Computed values

[r2SCAN+rVV10] AcRbS₄Ti (space group No. 11): conduction-band effective mass = 2.30 m₀
[r2SCAN meta-GGA] B₄Ca₂Ir₅ (space group No. 69): interband imaginary permittivity ε″ at 0.5 eV = 17, interband imaginary permittivity ε″ at 0.75 eV = 12, interband imaginary permittivity ε″ at 1 eV = 15, interband imaginary permittivity ε″ at 1.25 eV = 19, interband imaginary permittivity ε″ at 1.5 eV = 26, interband imaginary permittivity ε″ at 2 eV = 15